First-principles data

When the gas-phase conversion of CuI to Cu(OOH) via protonolysis by H2O2 with release of HI is calculated with ωB97X-D3(BJ), the r(Cu–O) for the bond formed in the first product is 1.82 Å, the Mayer bond order between the newly bonded Cu and O atoms in the first product is 0.86, the Cu Hirshfeld charge (first product) is 0.43 e, the r_H–I (new bond in product 2) is 1.61 Å and the Mayer's bond order for the new hydrogen-iodine bond in the second-listed product is 0.99.